{"compound": "Dy2Ti2O7", "space_group": "Fd-3m", "method": "HSE06 hybrid DFT", "remark": "4f levels left out", "theoretical band gap [eV]": 4.50}
{"compound": "LaAlF6", "space_group": "R-3m", "method": "r2SCAN meta-GGA", "mass density [g/cm3]": 5.04, "decomposition energy (negative if stable) [meV per atom]": 42, "E_coh [eV/atom]": 5.75}
{"compound": "Er2Mo2O7", "space_group": "I4_1/a", "method": "r2SCAN+U", "bulk modulus B [GPa]": 202}
{"compound": "Mg3Be2O2N2", "space_group": "R-3m", "method": "HSE06 hybrid DFT", "theoretical minimum direct band gap [eV]": 5.12, "mass density [g/cm3]": 3.36, "decomposition energy (negative if stable) [meV per atom]": 3}